Calculated properties

bare tungsten(110), trimethylaluminium adsorbed on a full inhibitor layer of (dimethylamino)trimethylsilane (bound by SiMe3(NMe2) → SiC5H14N* + ½ H2; 2.0 per nm²), less one molecule per cell,, 1.48 nm² cell, gas at 10 Pa by transition-state theory on optB88-vdW//r2SCAN+rVV10 (remark: not checked against measurements; with estimated vibrations) → lg θ$_{eq}$ for molecular adsorption at 250 °C, with no reactions considered 0.0
GaInZnO$_4$ [R3m], Hf$_{\mathrm{In}}$, ordered model, charge +1, no free-carrier scattering, 1e20 defects/cm³, averaged over directions by r2SCAN + T-matrix and Boltzmann transport (remark: this method missed its lab check on dopants that give free carriers; the defect's scattering is probably a little low; the real, disordered material conducts heat much less well) → κ$_{lat}$ at 300 K with boundary scattering (L = 20 nm) 5.34 W/(m K), κ$_{lat}$ at 300 K with boundary scattering (L = 100 nm) 9.32 W/(m K), κ$_{lat}$ at 300 K with boundary scattering (L = 1000 nm) 15.4 W/(m K)
Zn/Ti co-doped zinc-blende GaN (12.5% Zn and 12.5% Ti, as fractions of cation sites), stress-free, one quasi-random Ga36Zn6Ti6N48 cell by LDA (remark: not checked against measurements) → ΔE vs. wurtzite (B4) -13.6 meV per formula unit
Al$_2$Cu [I4/mcm], Al$_{\mathrm{i}}$, in an open site, not as a dumbbell, lowest such form found by PBEsol + dilute-defect thermodynamics (remark: not checked against measurements) → apparent activation energy of defect formation at 300 °C in the perfectly stoichiometric compound 2.20 eV, apparent defect formation energy at 300 °C, 0.2 at.% excess Al 1.98 eV, apparent defect formation energy at 300 °C, 0.2 at.% excess Cu 2.43 eV
gaseous GeH2Br, name: bromogermyl radical by CCSD(T)//ωB97X-D3(BJ) (remark: not checked against measurements) → vertical ionization energy 8.75 eV, adiabatic IE 7.86 eV, vertical electron affinity 1.65 eV, EA_adiab 2.42 eV, vertical detachment energy (VDE) of the anion 3.05 eV
reaction RuCp2* → Ru(Cp)* + (Cp)* on Ru/Si-terminated CsCl-type RuSi(110) by harmonic transition-state theory on RPBE//rev-vdW-DF2 (remark: the saddle is mainly another motion than the bond's breaking) → base-10 logarithm of the per-site reverse rate constant in s⁻¹ at 300 °C and unit coverages -9.0, log10 of the reactive sticking coefficient at 300 °C -29.6
the aqueous cleavage of the Si-N bond of Si(NH2)3-NHSiH3 (a cluster model of silicon nitride) by water (helped by H2PO4⁻), 3 further explicit waters, etchant at 1 mol/L, associative path by LC-ωPBE-D3(BJ)/SMD//B3LYP-D4 (remark: this method missed its lab check; another path, with a much lower barrier, may be taken instead; ωB97M-V's Si-N barriers are far below those from measured etch rates) → largest free energy barrier at 25 °C measured from the reactants or any preceding minimum 39.0 kJ/mol, log10 of the pseudo-first-order Eyring rate constant per bond in s⁻¹ at 25 °C and 1 mol/L etchant 6.0
alpha-Al$_2$O$_3$, H$_{\mathrm{i}}$-C$_{\mathrm{Al}}$ complex, charge +1, spin 1/2, about C1 symmetry, nucleus: O with 4 Al at 1.84 to 1.97 Å, 2.55 Å from the atom with the most spin by HSE06 (remark: this charge is never the stable one) → principal component of A(¹⁷O) with the smallest absolute value -5.37 MHz, ¹⁷O principal hyperfine coupling constant (middle by magnitude) -5.51 MHz, largest-magnitude principal value of the ¹⁷O hyperfine tensor -14.9 MHz, core-polarization contribution to the ¹⁷O isotropic hyperfine coupling constant 2.05 MHz
GeSi3 [P-4m2], Cu on Ge's site, an ordered alloy by DD-RSH-CAM (remark: a further charge may be stable; this method missed its lab check) → highest stable charge state 0.00 e
gaseous MoOCl2⁺, doublet, cation of: dichlorooxomolybdenum by ωB97X-D3(BJ) → ω_1 (harmonic, 6 modes in ascending order) 102 cm⁻¹, ω_2 (harmonic, 6 modes in ascending order) 171 cm⁻¹, ω_3 (harmonic, 6 modes in ascending order) 252 cm⁻¹, ω_4 (harmonic, 6 modes in ascending order) 483 cm⁻¹, ω_5 (harmonic, 6 modes in ascending order) 528 cm⁻¹, ω_6 (harmonic, 6 modes in ascending order) 1165 cm⁻¹
gaseous CrO2Br⁻, triplet, anion of: bromodioxochromium by PBE0-D3(BJ)//ωB97X-D3(BJ) (remark: the singlet is spin-contaminated, so the true gap is probably about twice this) → singlet–triplet electronic energy gap (E$_S$ − E$_T$) 0.36 eV
monoclinic HfO2 [P21/c], vacancy of O next to interstitial H, charge -2, spin 1/2, on the O site with 4 Hf at a mean 2.20 Å, about C1 symmetry, nucleus: O with 4 Hf at 2.11 to 2.27 Å, 2.27 Å from the atom with the most spin by PBEsol on HSE06 geometries (remark: the sign means little, as η is near 1) → electric quadrupole interaction constant eQV_zz/h of O-17 -0.48 MHz
removal of one neutral CO fragment from the free Ir(CO)(PF$_3$)⁻ ion to leave Ir(PF$_3$)⁻ by ωB97M-V//ωB97X-D3(BJ) (remark: not checked against measurements; unsure, as CCSD(T) disagrees; includes a large, rough spin-orbit shift; a ground state's spin is unsure) → dissociation energy (T = 0 K) 2.89 eV
bare TiN(100) slab, reaction OctSH → C8H17S* + H* (by S-H scission, with the H going to the surface's N; OctSH = 1-octanethiol), 1.78 nm² cell by optB88-vdW//r2SCAN+rVV10 (remark: r2SCAN+rVV10 missed its lab check on barriers) → activation energy from the adsorbed state 0.36 eV, apparent barrier (transition state vs. separated reactants) -1.20 eV
gas-phase reaction MoO2Br2 + SiF(OH)(OSiH3)2 → MoO(OSiF(OSiH3)2)(OH)Br2, second reactant: a molecular model of a silanol beside a fluoride; surface modeled: silica by transition-state theory with Eckart tunneling on ωB97M-V//ωB97X-D3(BJ) (remark: not checked against measurements) → decadic logarithm of the fraction of reactive collisions in the infinite-pressure limit at 100 °C -16.9, decadic logarithm of the fraction of reactive collisions in the infinite-pressure limit at 200 °C -15.2, decadic logarithm of the fraction of reactive collisions in the infinite-pressure limit at 300 °C -14.0, decadic logarithm of the fraction of reactive collisions in the infinite-pressure limit at 400 °C -13.1
reaction Mo((CH3)3CNH)(NH)* → Mo((CH3)3CNH2)N* on Mo/N-terminated β-Mo2N(001) by rev-vdW-DF2 (remark: this method missed its lab check) → forward activation barrier from the adsorbed reactant 2.33 eV
gas-phase ion-pair formation e⁻ + C5Me5H → C5Me5⁺ + H⁻ + e⁻, parent molecule: pentamethylcyclopentadiene by ωB97M-V//ωB97X-D3(BJ) (remark: not checked against measurements) → 0 K thermochemical threshold energy 9.36 eV
a-InGaZnO (In:Ga:Zn = 5:1:3), O atom (bonded to 2 In and 2 Ga at 1.86 to 2.20 Å), defect-free, quenched sample 3 by r2SCAN (remark: such values missed their lab check; a learned potential made the glass; the sign means little, as η is near 1) → C_Q(¹⁷O) 2.42 MHz, electric field gradient asymmetry parameter 0.97
amorphous SiO2 with 4.1 OH per nm², pyrrole adsorbed, 1.45 nm² cell by optB88-vdW//r2SCAN+rVV10 (remark: not checked against measurements; one patch of a glass that a learned potential made; the reference surface relaxed to a lower form; the slab has a lower form) → energy of molecular adsorption, with negative values meaning bound -1.03 eV
gaseous IrCl(OH), name: chloro(hydroxo)iridium by r2SCAN-D4//ωB97X-D3(BJ) (remark: not checked against measurements) → vertical electron affinity 2.13 eV, EA_adiab 2.36 eV, vertical detachment energy (VDE) of the anion 2.49 eV
gaseous MoCp(CO)2⁺, triplet, cation of: dicarbonyl(cyclopentadienyl)molybdenum by ωB97M-V//ωB97X-D3(BJ) (remark: a ground state's spin is unsure) → ΔE$_{el}$(triplet → quintet) 0.45 eV
zincite (ZnO), F$_{\mathrm{O}}$-Cu$_{\mathrm{Zn}}$ complex, charge +1, spin 1/2, about Cs symmetry, nucleus: O with 1 Cu at 1.87 Å and 3 Zn at 1.97 to 2.01 Å, 1.87 Å from the atom with the most spin, mean of 2 alike by HSE06 → atomic p spin population ρ$_p$ (PAW sphere) 0.053 electrons
gaseous SiH3OCH(CH3)2, 10 Pa in 100 Pa of N2 by unimolecular rate theory on ωB97M(2)//PBE0-D3(BJ) (remark: the same calculation in ωB97M-V missed its lab check on main-group rates) → log10 of the total unimolecular decomposition rate constant in s⁻¹ at 100 °C, one-step channels -22.0, log10 of the total unimolecular decomposition rate constant in s⁻¹ at 200 °C, one-step channels -14.5, log10 of the total unimolecular decomposition rate constant in s⁻¹ at 300 °C, one-step channels -9.6, log10 of the total unimolecular decomposition rate constant in s⁻¹ at 400 °C, one-step channels -6.1, T at which k$_{uni}$,tot = 0.01 s⁻¹ (one-step decomposition) 570 °C
CaIr3Si7 [R-3c], r2SCAN structure by r2SCAN + Boltzmann transport with a constant relaxation time (remark: this method missed its lab check on Hall coefficients for a constant mean free path) → ordinary low-field Hall coefficient R$_H$ for B ∥ a at 295 K (negative for electrons) 4.61 ×10⁻¹⁰ m³/C, R$_H$ (ordinary, B → 0, B ∥ c, T = 295 K, negative if electron-like) 8.14 ×10⁻¹⁰ m³/C, direction-averaged ordinary low-field Hall coefficient R$_H$ at 295 K (negative for electrons) 5.79 ×10⁻¹⁰ m³/C
Al$_5$Y$_3$O$_{12}$ garnet, Ti$_{\mathrm{Al}}$, on the 16a site with 6 O neighbours at a mean 1.92 Å by r2SCAN with HSE06 band edges (remark: less sure for a partly filled d or f shell; the carriers may be the host's own; a charge may not be stable; the host's gap may be too narrow; this method missed its lab check) → (0/1-) defect level above the top of the valence band 6.02 eV, (0/1-) defect level below the bottom of the conduction band 0.23 eV
clean (0001) surface of ruthenium, C atom (bonded to H, 2 C and Ru, and to Ru of the surface; one of 2 alike) of intact adsorbed Ru(EtCp)2, coverage 0.99 per nm² by PBEsol ΔSCF on r2SCAN+rVV10 geometries (remark: its lab check passed, but had no case like this; at best metastable, as a reacted form is lower) → carbon 1s electron binding energy below the Fermi level after calibration against a single experimental peak 284.95 eV
a-InGaZnO (In:Ga:Zn = 2:1:3), In atom (bonded to 5 O; to 6 O without the defect; 3.70 Å from the defect) at interstitial H (charge +1; as a hydroxyl; nearest metals Zn at 2.3 Å, Zn at 2.4 Å, Ga at 2.5 Å, In at 2.9 Å and In at 2.9 Å) by HSE06 on r2SCAN geometries (remark: such values missed their lab check, which had only other elements; a learned potential made the glass) → ¹¹⁵In quadrupole coupling C_Q (eQV_zz/h) 245 MHz
AlAu$_2$Zr$_3$ [Fd$\bar{3}$m], r2SCAN structure by PBEsol + Boltzmann transport with a constant mean free path (remark: the same calculation in r2SCAN missed its lab check) → normal Hall coefficient at 295 K (low field, negative for n-type conduction) 4.81 ×10⁻¹⁰ m³/C
a-In-Ga-O (cation ratio In:Ga = 1:5), O atom (bonded to 3 Ga; 3.36 Å from the defect) at interstitial H (charge +1; as a hydroxyl; nearest metals Ga at 2.3 Å, Ga at 2.6 Å, Ga at 2.6 Å, Ga at 2.7 Å and Ga at 2.9 Å) by LAK on r2SCAN geometries (remark: such values missed their lab check; a learned potential made the glass) → C_Q(¹⁷O) 4.98 MHz
aqueous conversion of [In(C2H4NO2)(H2O)4]²⁺ (octahedral, singlet, ligand bound by 1 O on N and 1 carbonyl O, protonated at amide N) to [In(C2H4NO2)(H2O)6]²⁺ (dodecahedral, singlet, ligand bound by 1 O on N and 1 carbonyl O, protonated at amide N), balanced by liquid water; ligand, in any protonation state: acetohydroxamate by r2SCAN-D4/SMD//B3LYP-D4 with no outer waters (remark: not checked against measurements) → ΔG⦵ at 25 °C 18.0 kJ/mol
breaking of the Si-N bond in a cluster model of SiCN, Si(OH)$_3$-NHSi(CH$_3$)$_3$, on reaction with HF$_2$⁻ in the aqueous phase, 3 further explicit waters, etchant at 1 mol/L, associative path by ωB97M-V/SMD//B3LYP-D4 (remark: this method missed its lab check) → relative Gibbs energy of the pre-reactive complex (25 °C, separated reactants as zero) 19.5 kJ/mol, ΔG‡(TS1) vs. separated reactants (Si–F formation, 25 °C) 44.6 kJ/mol, ΔG of the adduct intermediate with respect to the separate reactants at 25 °C -6.5 kJ/mol, Gibbs energy of the Si–N cleavage transition state (TS2) at 25 °C measured from the reactants at infinite separation 2.9 kJ/mol, ΔG$_{PC}$ relative to isolated reactants (T = 25 °C) -25.1 kJ/mol
ferroelectric LiTaO3 [R3c], interstitial Mo by r2SCAN (remark: the spin is unsure; a lower state may be missing; the guest may have taken a host atom's site) → unpaired electron count at charge +6 0.0, unpaired electron count at charge +5 1, unpaired electron count at charge +4 2, unpaired electron count at charge +3 3, unpaired electron count at charge +2 2, on-site magnetic moment of Mo in the +5 charge state, integrated over the PAW sphere 0.83 μ_B